Simulation summary

[ωB97X-D3(BJ)] Mo(NH₂)₂F₄ + NH₃ → Mo(NH₂)₃F₃ + HF protolysis transition state in the gas phase, singlet PES: imaginary frequency magnitude = 212 cm^-1, sum of Hirshfeld atomic charges Σq over the fragment from reactant 1 = -0.06 e
[ωB97X-D3(BJ)] transition state of the gas-phase protolysis MoO2Cl2 + CH3C(O)OH → MoO2(CH3C(O)O)Cl + HCl, singlet PES: imaginary frequency magnitude = 30 cm^-1, sum of Hirshfeld atomic charges Σq over the fragment from reactant 1 = 0.02 e
[ωB97X-D3(BJ)] transition state for the insertion reaction Si(CH₃)₄ + SiF₂ → CH₃Si(CH₃)₂SiF₂CH₃ in the gas phase, singlet PES: imaginary frequency magnitude = 395 cm^-1, sum of Hirshfeld atomic charges Σq over the fragment from reactant 1 = 0.14 e
[ωB97X-D3(BJ)] transition state of the gas-phase protolysis Rh(CH2CHCHCH2)Cp + HCl → Rh(CH2CHCHCH2)Cl + CpH, singlet PES: imaginary frequency magnitude = 67 cm^-1, sum of Hirshfeld atomic charges Σq over the fragment from reactant 1 = -0.01 e
[ωB97X-D3(BJ)] transition state of the gas-phase ligand exchange Ta(N(CH3)2)5 + BH3 → TaH(N(CH3)2)4 + BH2N(CH3)2, elementary reaction 2 of 2 in the spin-singlet route: imaginary frequency magnitude = 127 cm^-1, sum of Hirshfeld atomic charges Σq over the fragment from reactant 1 = 0.19 e
[ωB97X-D3(BJ)] the transition state of the gas-phase abstraction Ru(CH3)Cp(CO)2 + O → Ru(CH2)Cp(CO)2 + OH, triplet path, step 1 of 2: imaginary frequency magnitude = 629 cm^-1, sum of Hirshfeld atomic charges Σq over the fragment from reactant 1 = 0.15 e, sum of atomic spin populations over the first reactant = 0.47
[ωB97X-D3(BJ)] transition state of the gas-phase protolysis Rh(CH2CHCHCH2)Cp + HBr → Rh(CH2CHCHCH2)Br + CpH, singlet PES: imaginary frequency magnitude = 214 cm^-1, sum of Hirshfeld atomic charges Σq over the fragment from reactant 1 = 0.55 e
[ωB97X-D3(BJ)] transition structure for gas-phase silyl-group transfer between HfCl₄ and Si₂Cl₆ to form Hf(SiCl₃)Cl₃ and SiCl₄, singlet PES: imaginary frequency magnitude = 112 cm^-1, hafnium–chlorine interatomic distance (shorter additional reactant–reactant bond) = 2.73 Å, Hf–Cl Mayer bond order (shorter extra bond linking the reactants) = 0.34, hafnium–chlorine interatomic distance (longer additional reactant–reactant bond) = 2.79 Å, bond order (Mayer) of the longer extra hafnium–chlorine bond joining the two reactants = 0.29, sum of Hirshfeld atomic charges Σq over the fragment from reactant 1 = -0.10 e